Simulation summary

When Rh$_2$Sn$_3$(11$\bar{2}$0) [P6$_3$/mmc, #194] (t$_{film}$ = 4.2 Å) is calculated with PBEsol, the density of states within about 0.2 eV of the Fermi level is 0.848 states/eV per atom. When BaMg$_2$Ag$_2$Ga$_2$(10$\bar{1}$1) [R$\bar{3}$m, #166] (t$_{film}$ = 3.9 Å) is calculated with r2SCAN, the density of states within about 0.2 eV of the Fermi level is 0.542 states/eV per atom. We ran PBEsol on VO$_2$(110) [Cmcm, #63] (t$_{film}$ = 14.0 Å) and found that its density of states within about 0.2 eV of the Fermi level is 0.462 states/eV per atom, its spin polarisation near the Fermi level is 98.98 % and its largest spin moment on one atom is 1.299 μB. When La$_2$RhSn$_4$(110) [Amm2, #38] (t$_{film}$ = 6.5 Å) is calculated with optB88-vdW, the density of states within about 0.2 eV of the Fermi level is 0.466 states/eV per atom. We ran r²SCAN+rVV10 on Ir$_5$Co$_4$(110) [I4/mmm, #139] (t$_{film}$ = 11.0 Å) (remark: not the ground state) and found that its density of states within about 0.2 eV of the Fermi level is 1.134 states/eV per atom, its spin polarisation near the Fermi level is -18.52 % and its largest spin moment on one atom is 2.162 μB. We ran r2SCAN on Zr$_4$IrGa(100) [I422, #97] (t$_{film}$ = 9.9 Å) and found that its density of states within about 0.2 eV of the Fermi level is 1.014 states/eV per atom. When CoNi$_4$Cu$_3$ [P3m1, #156] is calculated with HSE06, the density of states within about 0.2 eV of the Fermi level is 0.316 states/eV per atom, the spin polarisation near the Fermi level is -26.13 % and the largest spin moment on one atom is 2.157 μB. When Zr$_2$NbBi [P4/mmm, #123] is calculated with PBEsol, the density of states within about 0.2 eV of the Fermi level is 0.635 states/eV per atom, the mean Fermi velocity is 4.184 10⁵ m/s, the shear modulus (Hill average) is 56.63 GPa, the Young's modulus (Hill average) is 146.8 GPa, the elastic constant C11 is 192.0 GPa and the elastic constant C12 is 99.76 GPa. We ran r2SCAN on TiNiAl2 [Cmcm] and found that its density of states within about 0.2 eV of the Fermi level is 0.518 states/eV per atom. We ran PBEsol on Nb$_4$N$_5$(100) [I4/m, #87] (t$_{film}$ = 6.8 Å) and found that its density of states within about 0.2 eV of the Fermi level is 0.309 states/eV per atom. We ran AM05 on Ta$_2$Mo$_2$C$_3$ [C2/m, #12] and found that its density of states within about 0.2 eV of the Fermi level is 0.416 states/eV per atom. When TiV$_2$Ir(110) [F$\bar{4}$3m, #216] (t$_{film}$ = 8.5 Å) is calculated with PBEsol, the density of states within about 0.2 eV of the Fermi level is 1.220 states/eV per atom.